| compound | space group | case | observed | theory | remark | theoretical electronic band gap [eV] |
|---|---|---|---|---|---|---|
| SrPdSi₃ | I4mm | (100) surface plane, 10.7 Å thick | - | HSEsol | - | 0.00 |
| Co2Pt2Ni7 | C2/m | - | - | r²SCAN | - | 0.00 |
| sodium rhenate(VII) | I4₁/a | (001) surface plane, 8.7 Å thick | - | HSE06@PBE | - | 5.23 |
| Mn₂FeB₂ | P4/mbm | (101) surface plane, 9.0 Å thick | - | HSE06 | - | 0.00 |
| GaIn4AsPSb3 | Pm | - | - | r²SCAN | - | 0.00 |
| YRuSi | Pnma | (010) surface plane, 8.6 Å thick | - | LDA | - | 0.00 |
| GdPt₂Si₂ | P4/nmm | (100) surface plane, 4.2 Å thick | - | HSE06 | - | 0.00 |
| C2SiGe5 | Pm | - | - | HSE06 | - | 0.00 |
| Mg₂Pb₂SnS₅ | R-3m | (11-20) surface plane, 7.9 Å thick | - | HSE06 | - | 2.27 |
| Sc₂InN₃ | Pmmn | - | - | HSEsol | - | 1.97 |
| In₂Ga₂PSb₃ | P3m1 | (11-20) surface plane, 8.7 Å thick | - | HSE06 | - | 1.53 |
| MgHg4Se3STe | C2221 | - | - | HSE06 | - | 0.25 |
| RhCu₄Zn₅ | P4/mmm | (101) surface plane, 8.7 Å thick | - | HSE06 | - | 0.00 |
| HfSc2Pt2Ag3 | Amm2 | - | - | rev-vdW-DF2 | - | 0.00 |
| phi-AgIn₂ | - | (100) surface plane, 13.6 Å thick | bulk AgIn2 (C16, I4/mcm): band gap 0 eV (a metal, no gap) | PBEsol | - | 0.00 |
| Fe₃Ni₅ | Cmmm | - | - | PBEsol+DMFT | - | 0.00 |
| MgTl₂SiTe₄ | I-42m | (100) surface plane, 12.5 Å thick | - | HISS | - | 1.48 |
| HgSnSe | P3m1 | (11-20) surface plane, 10.3 Å thick | - | LDA | - | 1.01 |
| Bi₆O₈ICl | I4/mmm | - | - | DD-RSH-CAM | doubtful: the cells may differ in a second way, such as a distortion that only some of them made, so their differences needn't come from the stated change | 2.60 |
| CaFePN | P4/nmm | - | - | HSE06 | - | 0.00 |
| CoAuIn₃ | P3m1 | (11-20) surface plane, 6.7 Å thick | - | HISS | - | 0.00 |
| Ba₄AsSe₂ | Cmcm | (110) surface plane, 8.7 Å thick | - | HSE12s | doubtful: the gap is so narrow that the bands may be crossed or inverted | 0.10 |
| Au₅Ag₂Cu | I4/mmm | (100) surface plane, 6.0 Å thick | - | HISS | - | 0.00 |
| HfTaNb | P4/nmm | - | - | LAK | - | 0.00 |
| Ti₆Bi₂N | P-3m1 | (0001) surface plane, 4.8 Å thick | - | HISS | - | 0.00 |
| Pd8Sn3 | C2/m | - | - | LDA | - | 0.00 |
| BaSrTe2 | P4/mmm | (110) surface, 13.6 Å film | - | HSE06 | - | 2.47 |
| CuGe₂As₃ | Imm2 | (010) surface plane, 17.7 Å thick | - | LDA | - | 0.00 |
| Be3ZnSeTe3 | Pmm2 | - | - | SCAN+rVV10 | - | 1.74 |
| RhIn₂ | Fm-3m | (311) surface plane, 11.4 Å thick | - | PBEsol | - | 0.00 |
| Mg₆Pd₅Sn | Immm | - | - | HSE06 | - | 0.00 |
| Sc₂PdSi₂ | P4/mbm | (100) surface plane, 12.6 Å thick | - | PBEsol | - | 0.00 |